Calculated properties

Crystal, System, Functional, Remark, Result
a free-standing (110) film of 8 cation layers cut from polar orthorhombic (Pca21) Hf0.5Zr0.5O2, "polar axis c, Hf and Zr in alternate planes, at +1.5% biaxial strain, bare", one-shot HSE06 on r2SCAN+rVV10 orbitals and geometries, this method missed its lab check; the k-mesh can miss a band edge, E_vac − E_VBM(bulk) averaged over both surfaces 6.91 eV
"slab model of the orthorhombic Pca21 ZrO2 (010) surface (free-standing, 5 cation layers)", "bulk polarization along c, pristine surfaces", one-shot HSE06 on r2SCAN+rVV10 orbitals and geometries, this method missed its lab check; it may have no barrier to the lower form; only metastable; the k-mesh can miss a band edge, ionization energy (IE) from the bulk VBM to the higher of the two faces' vacuum levels 8.43 eV; IE from the bulk valence band edge (lower-E_vac face) 8.38 eV
a free-standing (100) film of 2 cation layers cut from brookite (Pbca) TiO2, "indexed on a 9.2 × 5.4 × 5.1 Å cell, bare", HSE06 on r2SCAN+rVV10 geometries, "not checked against measurements; the film left that phase as it relaxed, and what it became depends on the search; the k-mesh can miss a band edge", VBM depth below the mean vacuum level of the two faces 9.44 eV; χ (mean of both faces) 4.26 eV; theoretical energy gap (counting any surface states) 5.2 eV
(100) slab in vacuum with 12 cation layers cleaved from bulk rock-salt AlN (space group Fm-3m), nothing adsorbed on either face, one-shot HSE06 on r2SCAN+rVV10 orbitals and geometries, this method missed its lab check; the k-mesh can miss a band edge, E_vac − E_VBM(bulk) averaged over both surfaces 5.41 eV
unsupported (11-20) nanosheet of 10 cation layers taken from the wurtzite polymorph of ZnO (P6_3mc), "under +2% biaxial strain, clean surfaces", r2SCAN+rVV10, not checked against measurements; the k-mesh can miss a band edge, VBM depth below the mean vacuum level of the two faces 6.27 eV; χ (mean of both faces) 4.88 eV; theoretical energy gap (counting any surface states) 1.4 eV
(100) slab in vacuum with 8 cation layers cleaved from bulk rock-salt MgO (space group Fm-3m), "2×2 cell, with 1 × (O replaced by 2 Cl) on each face per 35 Å² cell", r2SCAN+rVV10, the same calculation in HSE06 missed its lab check; the k-mesh can miss a band edge, E_vac − E_VBM(bulk) averaged over both surfaces 8.61 eV
"m-HfO2 (001) slab in vacuum (P21/c, 8 cation layers)", 2 O replaced by 2 F apiece on each surface per 26 Å² cell, one-shot HSE06 on r2SCAN+rVV10 orbitals and geometries, not checked against measurements; the k-mesh can miss a band edge, VBM depth below the mean vacuum level of the two faces 10.27 eV; χ (mean of both faces) 4.43 eV; theoretical energy gap (counting any surface states) 5.8 eV
"c-CeO2(100) (fluorite, Fm-3m, free-standing slab, 8 cation layers)", nothing adsorbed on either face, r2SCAN+rVV10, the same calculation in HSE06 missed its lab check; the k-mesh can miss a band edge, E_vac − E_VBM(bulk) averaged over both surfaces 7.56 eV